SevenNet-0+D3(BJ) (machine-learned potential) predicts that bismuth at the antimony position (Bi_Sb) (site 2 of 2) in SbS2 (C2/m, monoclinic) (1 in 12) has a substitution energy of -0.26 eV.
DFT-LDA gives iron at the platinum position (Fe_Pt) in Zr3Pt2AuAl3 (P31m, trigonal) (1 in 6) (remark: doubtful: it includes the strain energy of another functional's geometry) a substitution energy of 1.56 eV.
r2SCAN meta-GGA predicts that niobium at the titanium position (Nb_Ti) in TiMnFe4 (F-43m, cubic) (1 in 4) (remark: doubtful) has a substitution energy of 0.09 eV.
DFT (PBEsol) predicts that silver at the titanium position (Ag_Ti) in cubic Laves phase TiCr2 (1 in 8) has a substitution energy of 2.28 eV.
SOGGA predicts that Bi substituting for Sn in SnAl4O7 (Pmn21) (1 in 4) (remark: doubtful: it includes the strain energy of another functional's geometry) has a substitution energy of 1.99 eV.
MACE-MPA-0 (machine-learned potential) predicts that arsenic at the phosphorus position (As_P) (site 7 of 7) in In5Al3P7Sb (Pm, monoclinic) (1 in 14) has a substitution energy of 0.03 eV.
PET-OMat-S (machine-learned potential) predicts that molybdenum at the titanium position (Mo_Ti) in TiCoNiGa (F-43m, cubic) (1 in 8) has a substitution energy of 1.72 eV.
DFT (PBEsol) gives Ag substituting for Sr in SrSc2Te4 (P21/m) (1 in 4) a substitution energy of 3.93 eV.
mBEEF gives palladium at the boron position (Pd_B) in zinc-blende boron arsenide (1 in 27) (remark: doubtful: it includes the strain energy of another functional's geometry) a substitution energy of 2.44 eV.
r2SCAN meta-GGA predicts that gallium at the aluminum position (Ga_Al) in Mn3Co4Al (I4/mmm, tetragonal) (1 in 4) has a substitution energy of 0.57 eV.
PET-OMAD-S (machine-learned potential) gives gallium at the gold position (Ga_Au) in Mg2PdAu4Zn (P4/mmm, tetragonal) (1 in 16) a substitution energy of 0.09 eV.
r2SCAN+SOC predicts that silicon at the gallium position (Si_Ga) in ScZn2Ga2 (I4/mmm, tetragonal) (1 in 10) (remark: doubtful: it includes the strain energy of another functional's geometry) has a substitution energy of 0.22 eV.